We ran r²SCAN on an O atom (bonded to 2 Ga and 1 Zn; 3.55 Å from the defect) at an O vacancy (charge 0; the missing O was bonded to 1 Ga and 3 Zn; nearest metals Zn at 1.5 Å, Zn at 1.6 Å, Zn at 1.9 Å, Ga at 1.9 Å and Zn at 3.7 Å) in amorphous oxide of Ga and Zn in the atomic ratio 1:1 (remark: such values missed their lab check; a learned potential made the glass; the sign means little, as η is near 1) and found that its quadrupole coupling C_Q of ¹⁷O is -4.49 MHz and its field-gradient asymmetry η is 0.97.

When an O atom (bonded to 4 In; 3.84 Å from the defect) at an O vacancy holding one H (charge +1; as H on metal; the missing O was bonded to 2 In and 2 Zn; nearest metals Zn at 1.9 Å, In at 2.0 Å, Zn at 2.3 Å, In at 2.4 Å and Ga at 3.4 Å) in amorphous InGaZnO4 (cooled at 3 K/ps) is calculated with r²SCAN (remark: such values missed their lab check; a learned potential made the glass), the quadrupole coupling C_Q of ¹⁷O is 1.24 MHz and the field-gradient asymmetry η is 0.49.

We ran LAK on r2SCAN geometries on an O atom (bonded to 4 Ga; 3.01 Å from the defect) at an O vacancy (charge +2; the missing O was bonded to 3 Ga; nearest metals Ga at 1.8 Å, Ga at 2.0 Å, Ga at 2.4 Å, Ga at 3.2 Å and Ga at 3.2 Å) in amorphous Ga-Zn oxide (Ga:Zn = 5:1) (remark: such values missed their lab check; a learned potential made the glass) and found that its quadrupole coupling C_Q of ¹⁷O is -2.84 MHz.

We ran r²SCAN on an O atom (bonded to 3 In and 1 Zn at 2.10 to 2.28 Å) in amorphous oxide of In and Zn in the atomic ratio 5:1 (defect-free, quenched sample 7) (remark: such values missed their lab check; a learned potential made the glass) and found that its quadrupole coupling C_Q of ¹⁷O is 1.40 MHz and its field-gradient asymmetry η is 0.76.

When an O atom (bonded to 1 In, 1 Ga and 1 Zn; 3.84 Å from the defect) at an O vacancy with one H 3.5 Å away (charge -1; as H on metal; the missing O was bonded to 1 In, 1 Ga and 1 Zn; the metals nearest to the vacant site are Zn at 1.7 Å, In at 1.9 Å, In at 2.4 Å, Zn at 3.3 Å and In at 3.4 Å) in a-In–Ga–Zn–O with cation ratio In:Ga:Zn = 2:1:2 is calculated with LAK on r2SCAN geometries (remark: such values missed their lab check; a learned potential made the glass; it may ionize in a larger cell; metals trap two of the electrons, and in HSE06 such forms are almost never as stable as charge +1), the quadrupole coupling C_Q of ¹⁷O is 4.91 MHz.

We ran HSE06 on r2SCAN geometries on an O atom (bonded to 2 In and 1 Ga; to 2 In and 2 Ga without the defect; 3.64 Å from the defect) at interstitial H (charge -1; as a hydroxyl; nearest metals Ga at 2.5 Å, In at 2.7 Å, In at 2.9 Å, In at 2.9 Å and In at 3.0 Å) in a-In–Ga–Zn–O with cation ratio In:Ga:Zn = 3:2:1 (remark: such values missed their lab check; a learned potential made the glass; it may ionize in a larger cell; metals trap two of the electrons, and in HSE06 such forms are almost never as stable as charge +1; includes a lasting rearrangement of the glass) and found that its quadrupole coupling C_Q of ¹⁷O is 5.90 MHz.

We ran r²SCAN on an O atom (bonded to 4 In; 2.83 Å from the defect) at an O vacancy holding one H (charge +1; as H on metal; the missing O was bonded to 4 In; nearest metals In at 1.9 Å, In at 2.3 Å, In at 2.6 Å, In at 2.8 Å and In at 3.3 Å) in amorphous oxide of In and Ga in the atomic ratio 3:1 (remark: such values missed their lab check; a learned potential made the glass; the sign means little, as η is near 1) and found that its quadrupole coupling C_Q of ¹⁷O is 3.41 MHz and its field-gradient asymmetry η is 0.96.

When an O atom (bonded to 2 Ga and 1 Zn; 3.08 Å from the defect) at an O vacancy (charge 0; the missing O was bonded to 1 Ga and 2 Zn; nearest metals Ga at 1.5 Å, Zn at 1.5 Å, Zn at 2.1 Å, Ga at 3.2 Å and Zn at 3.4 Å) in amorphous oxide of Ga and Zn in the atomic ratio 1:2 is calculated with HSE06 on r2SCAN geometries (remark: such values missed their lab check; a learned potential made the glass), the quadrupole coupling C_Q of ¹⁷O is 5.73 MHz.

We ran LAK on r2SCAN geometries on an O atom (bonded to 1 Ga and 3 Zn; 3.80 Å from the defect) at interstitial H (charge -1; as a hydroxyl; nearest metals Zn at 2.5 Å, Zn at 2.5 Å, Zn at 2.8 Å, Zn at 2.9 Å and Ga at 3.0 Å) in amorphous oxide of Ga and Zn in the atomic ratio 1:5 (remark: such values missed their lab check; a learned potential made the glass; metals trap two of the electrons, and in HSE06 such forms are almost never as stable as charge +1; includes a lasting rearrangement of the glass) and found that its quadrupole coupling C_Q of ¹⁷O is -2.68 MHz.

When an O atom (bonded to 3 Ga; 3.58 Å from the defect) at an O vacancy (charge 0; the missing O was bonded to 3 Ga; nearest metals Ga at 1.5 Å, Ga at 1.7 Å, Ga at 1.9 Å, Ga at 3.6 Å and Ga at 3.6 Å) in amorphous oxide of In and Ga in the atomic ratio 1:5 is calculated with r²SCAN (remark: such values missed their lab check; a learned potential made the glass), the quadrupole coupling C_Q of ¹⁷O is 6.19 MHz and the field-gradient asymmetry η is 0.54.

When an O atom (neighbours In at 2.16 Å (which has 5 O), In at 2.19 Å (5 O), In at 2.24 Å (5 O); 2.52 Å from the defect) at an O vacancy with one H 3.3 Å away (charge -1; as H on metal; the missing O was bonded to 3 In; the metals nearest to the vacant site are In at 1.4 Å, In at 1.9 Å, In at 2.3 Å, In at 3.1 Å and In at 3.8 Å) in non-crystalline In₂O₃ is calculated with HSE06 on r2SCAN geometries (remark: such values missed their lab check; a learned potential made the glass; metals trap two of the electrons, and in HSE06 such forms are almost never as stable as charge +1), the quadrupole coupling C_Q of ¹⁷O is 4.60 MHz and the field-gradient asymmetry η is 0.62.

When an O atom (bonded to 3 Ga at 1.86 to 1.95 Å) in amorphous In-Ga oxide (In:Ga = 1:2) (defect-free, quenched sample 6) is calculated with HSE06 on r2SCAN geometries (remark: such values missed their lab check; a learned potential made the glass), the quadrupole coupling C_Q of ¹⁷O is 6.10 MHz.

When an O atom (bonded to 1 In and 2 Ga at 1.84 to 2.25 Å) in a-In–Ga–Zn–O with cation ratio In:Ga:Zn = 2:3:1 (defect-free, quenched sample 7) is calculated with r²SCAN (remark: such values missed their lab check; a learned potential made the glass; the sign means little, as η is near 1), the quadrupole coupling C_Q of ¹⁷O is -5.47 MHz and the field-gradient asymmetry η is 0.96.

When an O atom (bonded to 3 In and 1 Zn; 3.98 Å from the defect) at an O vacancy (charge +2; the missing O was bonded to 4 In; nearest metals In at 2.1 Å, In at 2.2 Å, In at 2.5 Å, In at 2.7 Å and In at 3.0 Å) in amorphous In-Ga-Zn oxide (In:Ga:Zn = 10:1:1) is calculated with HSE06 on r2SCAN geometries (remark: such values missed their lab check; a learned potential made the glass; includes a lasting rearrangement of the glass), the quadrupole coupling C_Q of ¹⁷O is 2.13 MHz.

We ran HSE06 on r2SCAN geometries on an O atom (bonded to 1 In, 1 Ga and 2 Zn; 3.71 Å from the defect) at interstitial H (charge -1; as H on metal; nearest metals Zn at 1.7 Å, Zn at 1.9 Å, In at 2.3 Å, Ga at 2.4 Å and Zn at 3.1 Å) in a-In–Ga–Zn–O with cation ratio In:Ga:Zn = 5:1:3 (remark: such values missed their lab check; a learned potential made the glass; usually not the lowest form at this charge) and found that its quadrupole coupling C_Q of ¹⁷O is 2.15 MHz.

When an O atom (bonded to 2 In and 1 Zn; to 3 In and 1 Zn without the defect; 2.18 Å from the defect) at an O vacancy holding one H (charge +1; as H on metal; the missing O was bonded to 2 In and 2 Zn; nearest metals Zn at 1.9 Å, Zn at 1.9 Å, In at 2.1 Å, In at 2.5 Å and Zn at 3.7 Å) in a-In–Ga–Zn–O with cation ratio In:Ga:Zn = 3:1:1 is calculated with HSE06 on r2SCAN geometries (remark: such values missed their lab check; a learned potential made the glass; the sign means little, as η is near 1), the quadrupole coupling C_Q of ¹⁷O is 4.62 MHz.

When an O atom (bonded to 3 In and 1 Ga; 3.84 Å from the defect) at an O vacancy holding two H (charge 0; as two H on metals; the missing O was bonded to 2 In and 2 Ga; nearest metals In at 1.9 Å, Ga at 2.1 Å, In at 2.1 Å, Ga at 2.9 Å and Ga at 3.4 Å) in amorphous oxide of In and Ga in the atomic ratio 2:1 is calculated with LAK on r2SCAN geometries (remark: such values missed their lab check; a learned potential made the glass; includes a lasting rearrangement of the glass), the quadrupole coupling C_Q of ¹⁷O is -2.41 MHz.

We ran HSE06 on r2SCAN geometries on an O atom (bonded to 3 Ga and 1 Zn; 2.66 Å from the defect) at an O vacancy holding one H (charge +1; as H on metal; the missing O was bonded to 3 Ga; nearest metals Ga at 1.6 Å, Ga at 2.7 Å, Ga at 3.2 Å, Ga at 3.4 Å and Zn at 3.4 Å) in amorphous oxide of Ga and Zn in the atomic ratio 2:1 (remark: such values missed their lab check; a learned potential made the glass) and found that its quadrupole coupling C_Q of ¹⁷O is 3.14 MHz.

We ran r²SCAN on an O atom (bonded to 2 In and 1 Zn; 3.30 Å from the defect) at an O vacancy holding one H (charge -1; as H on metal; the missing O was bonded to 3 In and 1 Zn; nearest metals In at 1.8 Å, In at 2.3 Å, Zn at 2.7 Å, In at 3.7 Å and In at 3.8 Å) in amorphous oxide of In and Zn in the atomic ratio 2:1 (remark: such values missed their lab check; a learned potential made the glass; it may ionize in a larger cell; metals trap two of the electrons, and in HSE06 such forms are almost never as stable as charge +1) and found that its quadrupole coupling C_Q of ¹⁷O is 4.10 MHz and its field-gradient asymmetry η is 0.76.

When an O atom (neighbours Zn at 1.93 Å (which has 4 O), Zn at 2.04 Å (4 O), In at 2.21 Å (5 O), In at 2.47 Å (6 O); 2.46 Å from the defect) at an O vacancy (charge 0; the missing O was bonded to 2 In and 2 Zn; nearest metals Zn at 1.7 Å, In at 1.8 Å, In at 2.1 Å, Zn at 2.3 Å and Zn at 3.0 Å) in amorphous oxide of In and Zn in the atomic ratio 1:1 is calculated with HSE06 on r2SCAN geometries (remark: such values missed their lab check; a learned potential made the glass), the quadrupole coupling C_Q of ¹⁷O is -2.27 MHz and the field-gradient asymmetry η is 0.36.

When an O atom (bonded to 2 In, 1 Ga and 1 Zn at 1.92 to 2.25 Å) in a-In–Ga–Zn–O with cation ratio In:Ga:Zn = 4:1:1 (defect-free, quenched sample 7) is calculated with HSE06 on r2SCAN geometries (remark: such values missed their lab check; a learned potential made the glass), the quadrupole coupling C_Q of ¹⁷O is -2.47 MHz.

We ran LAK on r2SCAN geometries on an O atom (bonded to 2 Ga and 2 Zn; to 2 Ga and 1 Zn without the defect; 3.07 Å from the defect) at an O vacancy with one H 4.2 Å away (charge -1; as H on metal; the missing O was bonded to 1 In and 3 Zn; the metals nearest to the vacant site are Ga at 1.5 Å, In at 1.8 Å, Zn at 2.5 Å, Zn at 2.6 Å and Zn at 3.3 Å) in a-In–Ga–Zn–O with cation ratio In:Ga:Zn = 1:1:4 (remark: such values missed their lab check; a learned potential made the glass; metals trap two of the electrons, and in HSE06 such forms are almost never as stable as charge +1) and found that its quadrupole coupling C_Q of ¹⁷O is -2.85 MHz.

When an O atom (bonded to 1 In and 2 Ga; 2.87 Å from the defect) at an O vacancy holding one H (charge +1; as H on metal; the missing O was bonded to 1 In, 2 Ga and 1 Zn; nearest metals Ga at 1.8 Å, Zn at 2.1 Å, Ga at 2.3 Å, In at 2.4 Å and Ga at 3.5 Å) in a-In–Ga–Zn–O with cation ratio In:Ga:Zn = 1:4:1 is calculated with LAK on r2SCAN geometries (remark: such values missed their lab check; a learned potential made the glass), the quadrupole coupling C_Q of ¹⁷O is 5.38 MHz.

We ran r²SCAN on an O atom (bonded to 1 In, 1 Ga and 1 Zn; 3.48 Å from the defect) at interstitial H (charge -1; as a hydroxyl; nearest metals Zn at 2.4 Å, Zn at 2.5 Å, Ga at 2.5 Å, In at 2.8 Å and Ga at 3.0 Å) in a-In–Ga–Zn–O with cation ratio In:Ga:Zn = 2:1:3 (remark: such values missed their lab check; a learned potential made the glass; metals trap two of the electrons, and in HSE06 such forms are almost never as stable as charge +1; includes a lasting rearrangement of the glass) and found that its quadrupole coupling C_Q of ¹⁷O is 4.54 MHz and its field-gradient asymmetry η is 0.53.